Simulation summary

When a thin (001)-oriented layer of ZnWO₄ (approximately 8 Å in thickness, {101}-oriented in the parent tetragonal frame, selenium in place of the outermost oxygen) is calculated with hybrid DFT (HSE06), the computed band gap is 0.69 eV.